An O atom (bonded to 2 In, 1 Ga and 1 Zn at 1.91 to 2.25 Å) in am-InGaZnO4 (defect-free, quenched sample 2) was studied in HSE06 on r2SCAN geometries (remark: such values missed their lab check; a learned potential made the glass), where its electric quadrupole coupling constant C_Q of the O-17 nucleus equals -2.64 MHz.